Calculations on an ordered monolayer of the amine C8H19N (R-NH2 → RNH2*, R = octyl) on unmodified aluminum (111) (grafting density 4.84 molecules/nm², 1 per simulation cell) with rev-vdW-DF2 (remark: this kind of calculation missed its lab check; such changes were mostly too negative; a thicker slab binds a little more weakly; its size may be too small, as electrons can leak through the layer) yield a work function difference (coated minus uncoated) of -2.65 eV.